Computed values

Q: What does DFT-PBEsol give for tetragonal ZnAg₃Sc₄ (P4/mmm, No. 123)?
A: The formation enthalpy is -0.33 eV per atom.

Task: estimate the DFT-HSE06 result for delafossite FeCuO₂ (R3̄m, No. 166).
Answer: formation enthalpy -1.28 eV per atom
When it is measured, the formation enthalpy is -512.9 kJ/mol, or -1.329 eV/atom (298 K).

Q: What does DFT-r2SCAN give for tetragonal Ag₄Fe₅ (I4/mmm, No. 139)?
A: The formation enthalpy is 0.34 eV per atom.

Task: estimate the DFT-r2SCAN result for cubic GaCoMnV (F4̄3m, No. 216) (ISPIN = 1).
Answer: formation enthalpy -0.19 eV per atom